Computed values

Calculations on defect chalcopyrite cadmium indium telluride (+0.8% uniaxial strain along [001]) with PBEsol yield a direction-averaged hole mass mh (harmonic mean) of 0.168 m₀, a strain energy of 0.160 meV atom⁻¹ and a uniaxial stress (+ tensile, − compressive) of 0.190 GPa.
With PBE, we obtain for tetragonal lead hafnium ruthenium oxide Pb₂HfRuO₆ in P4/mmm (remark: doubtful) a net spin moment of 0.18 μB/atom.
With WC, we obtain for NaNbO3 in R3m a calculated energy band gap of 2.40 eV. Experiment gives NaNbO3 (Pbcm) a band gap of 3.48 eV.
Calculations on a 2D form of ordered Hf₀.₈Zr₀.₂Se₂ (+4.8% biaxial strain in its plane) with PBEsol yield an IP of 5.90 eV.
With PBE+D3(BJ), we obtain for tetragonal KLiHI in P4mm (+1.5% biaxial strain in the (100) plane) (remark: doubtful) a direction-averaged hole mass mh (harmonic mean) of 0.632 m₀.
Calculations on tetragonal ordered ZnSe₀.₅S₀.₅ in P4̄m2 (+2% biaxial strain in the (001) plane) with CHGNet 0.3.0 (machine-learned potential) yield a volume per atom of 22.2 Å³/atom.
With r2SCAN, we obtain for a sheet of HfTiS6 (-2% biaxial strain in its plane) a calculated energy band gap of 0.59 eV.
With PBE, we obtain for orthorhombic In₃P₂N in Cmc2₁ (remark: doubtful: it includes the strain energy of another functional's geometry) an E_f of -0.10 eV atom⁻¹.
Calculations on orthorhombic Si₇C₃Ge₄ in Imm2 with PBEsol yield an electronic DOS in a window of about ±0.4 eV centered on the Fermi energy of 0.121 states/eV per atom.
Calculations on cubic barium tin oxide (BaSnO₃) in Pm3̄m (on the lattice of BaFeO3) with HSE06 yield a calculated energy band gap of 4.63 eV. Experimentally, unstrained BaSnO3 (perovskite, Pm-3m) has a band gap of 3.1 eV.
With LDA, we obtain for ZnV2O4 in I41/amd (-1.2% uniaxial strain along [110]) a net spin moment of 0.00 μB/atom.
With HSE06, we obtain for trigonal ordered Ga₀.₅Al₀.₅N in P3m1 (P3m1 order with 50% unlike pairs) a calculated energy band gap of 4.01 eV.
Calculations on NbRu2IrO8 in Imm2 (at 2.5 GPa) with optB88-vdW yield an electronic DOS in a window of about ±0.4 eV centered on the Fermi energy of 0.475 states/eV per atom.
With MACE-MPA-0 (machine-learned potential), we obtain for Hf2Si2SeS in P4mm (+1.5% uniaxial strain along [001], other dimensions held) (remark: without LO-TO splitting) a highest Γ-point phonon frequency of 288 cm^-1.
With PBE, we obtain for tetragonal ordered Hf₀.₅Zr₀.₅O₂ in P4̄m2 (-1.5% biaxial strain in the (001) plane) a frequency of the lowest Γ-point optical mode (negative values denote imaginary frequencies) of 89.05 cm^-1 and a one-third of the trace of the high-frequency dielectric tensor of 5.239.
With PET-OMAD-S (machine-learned potential), we obtain for B2 MgAg in Pm-3m (+3% uniaxial strain along [110], other dimensions held) a frequency of the lowest Γ-point optical mode (negative values denote imaginary frequencies) of 185.4 cm^-1.